Simulation summary

According to LAK on r²SCAN geometries, a Ga atom (bonded to 4 O; 2.51 Å from the defect) at an O vacancy (charge +2; the missing O was bonded to 1 In, 1 Ga and 1 Zn; nearest metals In at 1.9 Å, Zn at 2.0 Å, Ga at 2.5 Å, Ga at 3.1 Å and Ga at 3.3 Å) in amorphous InGaZnO₄ generated with a cooling rate of 270 K/ps (remark: such values missed their lab check; a learned potential made the glass) has a quadrupole coupling C_Q of ⁷¹Ga of 20.8 MHz.